Simulation summary

Crystal	Space group	Case	Functional	Remark	Result	measured
Fe	Im-3m	cleavage through a sheet of interstitial H in the (100) plane, 3.22 H per nm² or 1 per 4 primitive cells of the plane, neutral cell, cut between atomic planes 1.39 Å apart, with H on the relaxed surface after cleaving	PBEsol	-	work function (of the face with H) 3.99 eV	-
(1 3 2)-oriented Ni surface	Fm$\bar{3}$m	stepped surface with (111) terraces, unreconstructed	r2SCAN+rVV10 on rescaled PBEsol geometries	not checked against measurements	work function 4.49 eV	Ni (Fm-3m): work function = 5.22 eV